First-principles data

Within PBEsol ΔSCF on r2SCAN+rVV10 geometries, a C atom (in a molecule with no bond to the surface; bonded to H, C and N; 0.6 Å below the adsorbate-free surface's top heavy atom) of intact adsorbed imidazole on am-SiO2 with a surface concentration of 4.1 Si-CH3 moieties per nm² (adsorption density 0.69 nm⁻²) (remark: not checked against measurements; one small patch, and a learned potential made the glass) is found to have a core-level C 1s binding-energy shift (relative to C bonded to H, C and N in gaseous imidazole, 1.37 and 1.37 Å from its heavy neighbours) of -1.34 eV.